Calculated properties

Task: estimate the hybrid DFT (HSE06) result for Li2MgSbScSn (#160).
Answer: calculated direct band gap 1.37 eV, calculated band gap in the presence of spin-orbit coupling 1.26 eV, density 3.61 g/cc and energy relative to competing phases 108 meV atom⁻¹

Task: estimate the r²SCAN+rVV10 result for NaCaSnBrCl4 (P21/c).
Answer: formation energy per atom -2.0 eV atom⁻¹